With PW91, we obtain for cubic Fe<sub>3</sub>Sn (Pm-3m) a density of states within about 0.2 eV of the Fermi level of 0.799 states/eV per atom, a mean Fermi velocity of 2.877 10⁵ m/s, a spin polarisation near the Fermi level of -22.82 % and a largest spin moment on one atom of 2.323 μB. Measurements on Fe3Sn (D0_19, P63/mmc) find an ordered moment of 2.27 μB (for Fe, 77 K).